Computed values

orthorhombic Zr₅Nb (space group Cmmm, No. 65); r²SCAN; elastic modulus c11 134 GPa; elastic modulus c12 71.4 GPa; elastic modulus c13 89.0 GPa; elastic modulus c22 125 GPa; elastic modulus c23 67.0 GPa; elastic modulus c33 134 GPa
monoclinic Tl₂TaBr₂Cl₄ (space group C2/m, No. 12); r²SCAN+rVV10 shifted to the HSE06 gap; calculated onset–gap separation (E_onset − E_gap) 0.28 eV; direct optical absorption onset E_onset at 10 μm⁻¹ 2.63 eV; absorption coefficient at 589 nm from direct transitions 0.25 per μm; maximum theoretical PV efficiency for a 0.5-micrometer-thick absorber (direct absorption only) 12.3 %
monoclinic PdP₃O₉ (space group Cc, No. 9); r²SCAN; effective mass of electrons at an angle of 9° to the normal of the (100) plane 3.0 m_0; electron effective mass me* along the b direction 8.6 m_0; electron effective mass me* at 9° from c 47 m_0
tetragonal NbCuAl (space group I4mm, No. 107); r²SCAN; occupation n_4d per Nb atom 4.4; centre of gravity of the occupied Nb 4d states with respect to the Fermi energy -2.28 eV; occupation n_3d per Cu atom 9.7; centre of gravity of the occupied Cu 3d states with respect to the Fermi energy -3.89 eV; occupation n_3p per Al atom 2.4; centre of gravity of the occupied Al 3p states with respect to the Fermi energy -3.94 eV
Cs2Au2PaTe4 (space group C2/m); r²SCAN+rVV10; calculated smallest direct gap 0.79 eV; bandgap calculated with spin–orbit coupling (SOC) 0.62 eV
monoclinic Na₂Si₃O₇ (space group C2/c, No. 15); r²SCAN shifted to the HSE06 gap; index of refraction at 589 nm for light polarized 20° from the c-axis 1.62; principal refractive index at 589 nm (33° from a) 1.63; b-axis refractive index at 589 nm 1.64
monoclinic Ca₃Co₂Ga₃ (space group C2/m, No. 12); r²SCAN; enthalpy of formation -0.3 eV/atom
triclinic Cu₂Fe₃Sb(PO₄)₆ (space group P1, No. 1), 121Sb Mössbauer spectrum; r²SCAN; Sb Mössbauer isomer shift with respect to InSb 9.44 mm/s; Sb quadrupole coupling constant 1.48 mm/s; principal EFG component Vzz at the Sb site -3.38 ×10²¹ V/m²; electric field gradient asymmetry η at the antimony nucleus 0.41